r2SCAN + T-matrix and Boltzmann transport predicts that Y_Si in β-CSi (charge state q = 0, spin S = 1/2) (remark: this method missed its lab check; leaves out scattering by the defect's spin or reorientation; may not be converged in the phonon mesh; rough, as it's largely extrapolated to long waves) has a phonon heat conductivity for 1 × 10²¹ defects per cubic centimeter at 300 K of 60.2 W/(m·K).